Computed values

Task: estimate the a mean-field microkinetic model on optB88-vdW//rev-vdW-DF2 (worse than guessing on published processes) result for the thermal ALD cycle Nb(CH₃)₃Cl₂ → purge → Si₂H₆ → purge for NbSi₂ on the Si-terminated (10-12) surface of NbSi₂ (doses: 10 Pa for 2 s then 100 Pa for 10 s, with 5 s purges) (remark: this model missed its lab check; the model has no sink for the precursor's carbon, so any that stays limits growth; some by-products' volatility is assumed; saturation is unsure, as dense layers rebuild the surface; no growth of NbSi2, with solid C favoured; that may be false, as this functional puts deposition too far uphill).
Answer: net number of Nb atoms deposited per unit area per cycle at 200 °C 0.00 atoms/nm² and net number of Si atoms deposited per unit area per cycle at 200 °C 0.00 atoms/nm²